Calculated properties

AlSb (F-43m), Si_Sb at the Sb core of the 30° Shockley partial dislocation, Burgers vector 1/6⟨112⟩, line along ⟨110⟩, glide plane (111), core structure: glide set, with its core atoms paired along the line, one defect per 17.5 Å of line
functional: r²SCAN
Si nearest-neighbour distance at the dislocation core (q = -1): 2.43 Å
Löwdin charge on Si at the dislocation core in charge state -1: -0.23 e
distance of the lowest-energy site from the dislocation core centre, charge state -1: 1.1 Å
percentage excess in Voronoi volume, in the pristine core, at its preferred site in charge state -1: 8.3 %